Computed values

When TiPtCu<sub>4</sub> (F-43m) (strained +1.5% in shear between [110] and [001]) is calculated with EAM (force field) (remark: without LO-TO splitting), the top zone-centre optical mode is 409 1/cm.
We ran DFT (LDA) on InTe (P-3m1) (remark: without LO-TO splitting) and found that its top zone-centre optical mode is 203 1/cm.